Crystal & Space group & System & Theory & Remark & Result \\
\hline
nickel monosilicide (NiSi) & Pnma, orthorhombic & randomly distributed N interstitials, 12.0 per 100 lattice sites & DFT-PBEsol & a cell changed shape, which a film might not allow & volumetric mass density 5.85 g/cm^3; ΔV/V$_{0}$ vs. the defect-free crystal with equal site count (uncertainty ≥ 0.5 percentage points) 8.0 % \\
HfO$_{2}$:Er (Pca2₁, 18.8% cation-site substitution, 4.69% of O sites vacant for charge balance) & - & stress-free, one quasi-random Hf26Er6O61 cell & r2SCAN+rVV10 & the polar phase is strongly distorted & crystallographic density 10.146 g/cm^3; effective frequency of the polar phonons 263 cm⁻¹ \\
tetragonal (P42/nmc) ZrO$_{2}$ doped with 12.5 cation% Ce clustered on neighboring cation sites & - & stress-free, Zr28Ce4O64 cell & r2SCAN+rVV10 & - & crystallographic density 6.244 g/cm^3; effective frequency of the polar phonons 207 cm⁻¹ \\
monoclinic (P21/c) HfO2 with Al on 12.5% of the cation sites and compensating vacancies on 3.12% of the O sites, with the dopants filling adjacent cation planes in turn, normal to the polar phase's a axis & - & stress-free, Hf28Al4O62 cell & r2SCAN+rVV10 & - & crystallographic density 9.472 g/cm^3; effective frequency of the polar phonons 342 cm⁻¹ \\
solid Ga2(mmp)2Cl4 & - & molecular crystal, space group P21/c, 2 formula units per primitive cell & rev-vdW-DF2 & - & dens. 1.797 g/cm^3; cell edge length parallel to the unique axis 13.757 Å; lowest zone-centre optical phonon wavenumber 32 cm⁻¹ \\
monoclinic (P21/c) HfO2 & - & clamped to the polar phase's (011) plane at -2% biaxial strain, in its own lowest orientation & r2SCAN+rVV10 & - & crystallographic density 9.997 g/cm^3; effective frequency of the polar phonons 319 cm⁻¹ \\
vanadium trialuminide (Al$_{3}$V) & I4/mmm, tetragonal & V randomly substituted for Al, D022 structure, 6.2 per 100 lattice sites, or 8% of the Al sites, begun with parallel moments & DFT-PBEsol & - & volumetric mass density 3.99 g/cm^3; ΔV/V$_{0}$ vs. the defect-free crystal with equal site count (uncertainty ≥ 0.5 percentage points) -0.6 % \\
wurtzite GaN with Ca on 6.25% of the cation sites and compensating vacancies on 2.08% of the N sites & - & stress-free, one quasi-random Ga45Ca3N47 cell & r2SCAN+rVV10 & - & crystallographic density 5.813 g/cm^3; effective frequency of polar phonons polarised perpendicular to c 533 cm⁻¹; effective polar phonon frequency (∥ c) 498 cm⁻¹ \\